DFT results

With r2SCAN+rVV10, we obtain for hexagonal DyZnSn [P6₃/mmc] a volume of 22.5 Å³/atom.

With r2SCAN, we obtain for BiSc6Se3 [P21/m] a volume of 22.7 Å³/atom.

With PBEsol, we obtain for cubic W₇Mo [Im3̄m] a volume of 15.7 Å³/atom.

With r2SCAN, we obtain for cubic Li₂In₃SbO₈ [P4₃32] a volume of 12.8 Å³/atom.

With r2SCAN, we obtain for monoclinic BaScCl₅ [C2/c] a volume of 24.3 Å³/atom.

With HSE06, we obtain for Pb8CrTi7O24 [Pm-3m] a volume of 12.0 Å³/atom.

Calculations on Cu16Cd8Sn7MoTe32 [I-42m] with r2SCAN+rVV10 yield a volume of 29.5 Å³/atom.

With r2SCAN, we obtain for orthorhombic Dy₂InTe [Cmcm] a volume of 28.3 Å³/atom.

With r2SCAN, we obtain for orthorhombic Sr₁₁Lu₂₄MgO₄₈ [Imm2] a volume of 14.0 Å³/atom.

Calculations on tetragonal BaTe₂ [I4/mcm] with optB88-vdW yield a volume of 38.9 Å³/atom.

With r2SCAN+D4, we obtain for Si2Se [Cmcm] a volume of 22.9 Å³/atom.

Calculations on orthorhombic ScTi₂N [Cmmm] with PBEsol yield a volume of 14.7 Å³/atom.